Simulation summary

Crystal  Case  Theory  net Bader charge on the Fe atom [e]  Total Bader charge on the ligands [e]  Outward movement of the Fe atom [angstrom]  Shortest iron–surface bond length [angstrom]  Remaining back-bond count of the Fe atom to the surface
unmodified α-Fe2O3(01-12) surface  top Fe atom (originally bonded to 5 O) carrying 1 OCH3 (the surface has 1 H on its O atoms), 1.35 nm² cell  r2SCAN+rVV10  1.82  -0.60  0.31  1.89  5